Calculated properties

At the PBEsol on HSE06 geometries level, B on Si's site next to C on N's site in Si2N2O (Cmc21) (charge -1, spin 1/2, about C1 symmetry, nucleus: Si with 1 O at 1.63 Å and 3 N at 1.70 to 1.74 Å, 4.2 Å from the atom with the most spin) (remark: the isotropic part lacks core polarization) shows an A_iso(²⁹Si) of -9.00 MHz and a ²⁹Si anisotropic HFCC A_aniso (A∥ = A_iso + 2A_aniso) of -0.74 MHz.
At the DD-RSH-CAM level, a Cd atom occupying an Al lattice site in tetragonal InAlP₂ (P-4m2) (remark: this charge state isn't settled) shows a dNN(Cd–P) at q = 0 of 2.53 Å, a distance of the Cd atom from the lattice site, charge 0 of 0.03 Å, a dNN(Cd–P) at q = -1 of 2.55 Å and a distance of the Cd atom from the lattice site, charge -1 of 0.01 Å.